Within DFT (PBEsol), Au4Cu4In (I4/m, No. 87) is found to have a bulk modulus of 143 GPa.